Computed values

At the r2SCAN meta-GGA level, CrMo3B4 [Amm2] shows a Mo 4d partial density of states at the Fermi level per eV per Mo atom of 0.73, a Cr 3d partial density of states at the Fermi level per eV per Cr atom of 1.11 and a B 2p partial density of states at the Fermi level per eV per B atom of 0.092. According to r2SCAN meta-GGA, Cu2PdBa [R3m] has a Ba 5d partial density of states at the Fermi level per eV per Ba atom of 0.59, a Pd 4d partial density of states at the Fermi level per eV per Pd atom of 0.20 and a Cu 3d partial density of states at the Fermi level per eV per Cu atom of 0.12. At the r2SCAN meta-GGA level, Ga6RhTi5 [Immm] shows a Ti 3d partial density of states at the Fermi level per eV per Ti atom of 1.07, a Rh 4d partial density of states at the Fermi level per eV per Rh atom of 0.99, a Ga 4s partial density of states at the Fermi level per eV per Ga atom of 0.033 and a Ga 4p partial density of states at the Fermi level per eV per Ga atom of 0.17. At the r2SCAN meta-GGA level, IrRu4Ti5 [P4/mmm] shows a Ti 3d partial density of states at the Fermi level per eV per Ti atom of 0.40, a Ru 4d partial density of states at the Fermi level per eV per Ru atom of 0.13 and an Ir 5d partial density of states at the Fermi level per eV per Ir atom of 0.61. At the r2SCAN meta-GGA level, Ru19La5P12 [P-62m] shows a La 5d partial density of states at the Fermi level per eV per La atom of 0.39, a La 4f partial density of states at the Fermi level per eV per La atom of 0.063, a Ru 4d partial density of states at the Fermi level per eV per Ru atom of 0.63 and a P 3p partial density of states at the Fermi level per eV per P atom of 0.14. At the r2SCAN+U level, Mn5La4BaO15 [C2/m] shows a Ba 5d partial density of states at the Fermi level per eV per Ba atom of 0.002, a La 5d partial density of states at the Fermi level per eV per La atom of 0.002, a La 4f partial density of states at the Fermi level per eV per La atom of 0.001, a Mn 3d partial density of states at the Fermi level per eV per Mn atom of 0.21 and an O 2p partial density of states at the Fermi level per eV per O atom of 0.053. According to r2SCAN meta-GGA, Zn3PdBa2 [Fmmm] has a Ba 5d partial density of states at the Fermi level per eV per Ba atom of 0.77, a Pd 4d partial density of states at the Fermi level per eV per Pd atom of 0.11 and a Zn 3d partial density of states at the Fermi level per eV per Zn atom of 0.006. According to r2SCAN meta-GGA, Ag3Pd12Rh [P4/mmm] has a Rh 4d partial density of states at the Fermi level per eV per Rh atom of 1.59, a Pd 4d partial density of states at the Fermi level per eV per Pd atom of 1.04 and an Ag 4d partial density of states at the Fermi level per eV per Ag atom of 0.086.